{"formula": "V6WSi", "sg": "Pm-3", "case": "Hf substituting for V, 1 in 24", "xc": "mBEEF", "remark": "doubtful: it includes the strain energy of another functional's geometry", "substitution energy [eV]": 0.84}
{"formula": "InCoSb", "sg": "F-43m, cubic", "case": "Ir atom occupying a Co lattice site (Ir_Co), 1 in every 8 substituted", "xc": "PBEsol", "substitution energy [eV]": -0.28}
{"formula": "L12 CrPt3", "sg": "Pm-3m, cubic", "case": "Al atom occupying a Cr lattice site (Al_Cr), 1 in every 8 substituted", "xc": "PBEsol", "substitution energy [eV]": -1.72}
{"formula": "Sr4Mg3", "sg": "Cmmm", "case": "Cd substituting for Mg, 1 in 12", "xc": "PBEsol", "substitution energy [eV]": -0.29}
{"formula": "Ir2ZnGa", "sg": "Fm-3m, cubic", "case": "Ge atom occupying a Ga lattice site (Ge_Ga), 1 in every 8 substituted", "xc": "mBEEF", "remark": "doubtful: it includes the strain energy of another functional's geometry", "substitution energy [eV]": 0.22}
{"formula": "SnTe3", "sg": "P4/mmm", "case": "Bi substituting for Sn, 1 in 8", "xc": "HSE06", "remark": "doubtful: it includes the strain energy of another functional's geometry", "substitution energy [eV]": 0.31}
{"formula": "La2Pt2Pd4B", "sg": "I4/mmm, tetragonal", "case": "Zn atom occupying a Pt lattice site (Zn_Pt), 1 in every 8 substituted", "xc": "HSE06", "substitution energy [eV]": 2.12}
{"formula": "MgSn3Zn4O8", "sg": "Pm, monoclinic", "case": "N atom occupying an O lattice site (N_O) (site 8 of 8), 1 in every 16 substituted", "xc": "LDA", "remark": "doubtful: it includes the strain energy of another functional's geometry", "substitution energy [eV]": 3.71}